{"formula": "tBuOH adsorbed on bare Ru(0001)", "case": "coverage 0.99 per nm², intact", "xc": "rev-vdW-DF2", "shortest bond from adsorbate O to surface Ru [Å]": 2.25}